* zinc-blende GaP, Te–vacancy defect pair (TeP–VGa), charge -2, atom: P with 3 Ga at 2.31 to 2.32 Å, 2.2 Å from the defect: r²SCAN ΔSCF (remark: such values missed their lab check, which had only other elements; one k-point can split like atoms by about 0.3 eV) binding-energy shift of the P 2p photoemission peak from its position in the defect-free material -1.39 eV, P 2p initial-state CLS vs. defect-free bulk -1.38 eV, core-hole screening component of the phosphorus 2p XPS chemical shift vs. the defect-free crystal -0.01 eV